DFT results

VNiCl4I2 in #12; rVV10; DOS near E_F (about ±0.2 eV) 0.686 states/eV per atom; near-E_F spin polarization 88.63 %; largest local magnetic moment (spin contribution) 1.397 Bohr magnetons
Sc3BiN in #221, at the lattice parameters of Sc3InN; MN15-L; DOS near E_F (about ±0.2 eV) 0.751 states/eV per atom
Ta2MoSe2Te4 in #156; rev-vdW-DF2; DOS near E_F (about ±0.2 eV) 0.828 states/eV per atom
La3Cd2Sn4 in C2/m; HSEsol+SOC; DOS near E_F (about ±0.2 eV) 0.355 states/eV per atom
B2 PbS, pressurized to 6 GPa; HSE06 (remark: doubtful); DOS near E_F (about ±0.2 eV) 0.204 states/eV per atom
trigonal BaSi2, uniaxial strain ε = +1.6% along [11-20]; HSE06; DOS near E_F (about ±0.2 eV) 0.212 states/eV per atom; mean Fermi speed 6.697 10⁵ m/s
TaTiCo3Cu in #160, uniaxial strain ε = +0.8% along [0001]; MS-B86bl; DOS near E_F (about ±0.2 eV) 1.118 states/eV per atom
Nb3Ru in #63; WC; DOS near E_F (about ±0.2 eV) 0.623 states/eV per atom
MnAu5 in Amm2; PBEsol (remark: not the ground state); DOS near E_F (about ±0.2 eV) 0.413 states/eV per atom; near-E_F spin polarization -24.83 %; largest local magnetic moment (spin contribution) 4.044 Bohr magnetons
ZrNi2Si2 in #139, (100) in-plane biaxial strain of +1%; PBEsol; DOS near E_F (about ±0.2 eV) 0.613 states/eV per atom; energy difference ΔE with respect to the unstrained lattice 2.552 meV/atom; ⟨σ_∥⟩ (tension positive) 2.977 GPa
Ti2ZrSe2Te4 in #156, (0001) in-plane biaxial strain of -0.8%; PBEsol; DOS near E_F (about ±0.2 eV) 0.642 states/eV per atom
TaGe in #216; LDA (VWN); DOS near E_F (about ±0.2 eV) 0.870 states/eV per atom; mean Fermi speed 3.684 10⁵ m/s
Nb2Mo2AgCu3 in P4mm, +1.6% biaxial strain in the (001) plane; r2SCAN; DOS near E_F (about ±0.2 eV) 0.729 states/eV per atom; energy difference ΔE with respect to the unstrained lattice 6.905 meV/atom; ⟨σ_∥⟩ (tension positive) 4.741 GPa
FeCo2Pd in #156; PBEsol+SOC; DOS near E_F (about ±0.2 eV) 0.965 states/eV per atom; largest local magnetic moment (spin contribution) 2.654 Bohr magnetons; max. abs. orbital moment on a single atom 0.093 Bohr magnetons
Ag5In4 in Immm, on the lattice of Ag5Al4; PBEsol; DOS near E_F (about ±0.2 eV) 0.325 states/eV per atom
Cu2AuAl in #123; SCAN; DOS near E_F (about ±0.2 eV) 0.308 states/eV per atom; mean Fermi speed 9.580 10⁵ m/s
AuMg5Ga4 in #166; r2SCAN; DOS near E_F (about ±0.2 eV) 0.369 states/eV per atom
MnCu4Hg5 in P4/mmm, +1.2% biaxial strain in the (001) plane; r2SCAN; DOS near E_F (about ±0.2 eV) 0.285 states/eV per atom; near-E_F spin polarization -14.09 %; largest local magnetic moment (spin contribution) 4.139 Bohr magnetons; ⟨σ_∥⟩ (tension positive) 0.597 GPa
HgSnS in #63, pressurized to 1 GPa; r²SCAN+rVV10; DOS near E_F (about ±0.2 eV) 0.081 states/eV per atom
SrCuTe2 in #63; PBEsol; DOS near E_F (about ±0.2 eV) 0.151 states/eV per atom
TaSiC2 in #25; LDA; DOS near E_F (about ±0.2 eV) 0.350 states/eV per atom
HfTa3N4 in #12, at the lattice parameters of HfMo3N4; r2SCAN; DOS near E_F (about ±0.2 eV) 0.292 states/eV per atom
Sb3Se4 in #166, uniaxial strain ε = -2.4% along [11-20]; rev-vdW-DF2; DOS near E_F (about ±0.2 eV) 0.433 states/eV per atom; energy difference ΔE with respect to the unstrained lattice -0.185 meV/atom; uniaxial stress (tension positive) 0.094 GPa
TiNbN2 in #123, (001) in-plane biaxial strain of +0.8%; vdW-DF-cx; DOS near E_F (about ±0.2 eV) 0.482 states/eV per atom; mean Fermi speed 7.622 10⁵ m/s; ⟨σ_∥⟩ (tension positive) 5.657 GPa